Simulation summary

[r²SCAN] Pt3Pd2In (Fddd), at 5 GPa: volume per atom = 15.5 Å3/atom
[PET-OMat-S (machine-learned potential)] trigonal Ba3SrGe2O6 (P-3m1, no. 164), biaxially strained by +1% in the (10-10) plane: volume per atom = 19.5 Å3/atom
[GAM] La3YBiSb3 (Amm2): volume per atom = 35.8 Å3/atom
[r²SCAN] orthorhombic FePbGe (Ima2, no. 46): volume per atom = 18.9 Å3/atom
[GGA-PBEsol] Be2SnGePAs3 (P1): volume per atom = 20.2 Å3/atom
[PET-OMat-S (machine-learned potential)] tetragonal CrInAl2 (I4/mmm, no. 139): volume per atom = 16.1 Å3/atom
[PET-MAD-S 1.6 (machine-learned potential)] CsNa2VO4 (I-42m): volume per atom = 16.6 Å3/atom
[BEEF-vdW] tetragonal SrPdGe3 (I4mm, no. 107): volume per atom = 21.7 Å3/atom